First-principles data

According to SevenNet-l3i5 (machine-learned potential), GaAl3O6 (space group R-3) has a formation energy of -2.65 eV per atom.

At the PET-OMat-S (machine-learned potential) level, ordered HgS0.5Te0.5 (space group P-4m2) (on the lattice of Cd2STe) shows a G_VRH of 10.08 GPa, an isotropic Young's modulus in the Voigt–Reuss–Hill (VRH) scheme of 28.14 GPa, a second-order elastic constant C11 of 69.13 GPa, a second-order elastic constant C12 of 26.46 GPa, a second-order elastic constant C13 of 40.60 GPa and a second-order elastic constant C33 of 53.27 GPa.

At the DFT (PBEsol) level, Ta3Nb3AsP5 (space group Cm) (-3.6% uniaxial strain along [001], other dimensions held) shows an E_strain of 24.16 meV/atom and a longitudinal stress in uniaxial tension (+) or compression (−) of -13.76 GPa.

According to PET-MAD-S 1.6 (machine-learned potential), Ti7C3N4 (space group I4mm) has a cell volume per atom of 9.8 Å^3/atom.

At the DFT (PBEsol) level, CaGeSi (space group R3m) shows a formation energy of -0.46 eV per atom.

According to MACE-MPA-0 (machine-learned potential), the Rh-Co-Al compound RhCoAl2 (space group P4/mmm) (+1.5% uniaxial strain along [100]) has a cell volume per atom of 12.8 Å^3/atom.

According to HSE06@PBE, a sheet of GaSe has a calculated VBM–CBM gap of 2.99 eV.

Measurements on unstrained ZnO (zinc blende, F-43m) find a band gap of 3.27 eV. At the PBE+D3(BJ) level, ZnO (space group F-43m) (+1.6% uniaxial strain along [111], other dimensions held) shows a calculated VBM–CBM gap of 0.61 eV.

At the DFT (LDA) level, Nb3MoS7Se (space group P3m1) (+1.5% biaxial strain in the (0001) plane) shows an E_strain of 6.304 meV/atom and a mean in-plane stress (negative in compression) of 3.542 GPa.

According to DFT (LDA), GeSiN2O (space group Cc) (+0.5% biaxial strain in the (100) plane) has a conduction-band effective mass of 0.47 mₑ.

At the DFT (r2SCAN) level, a 2D sheet of BiSb3Se3Te3 (+3% uniaxial strain in its plane, at right angles to a shortest lattice vector) (remark: doubtful) shows an electron affinity (EA) of 4.79 eV.

According to DFT (PBEsol), ordered In0.5Al0.5BSb2 (space group Cm) has a N(E) within ~0.2 eV of E_F of 0.135 states/eV per atom.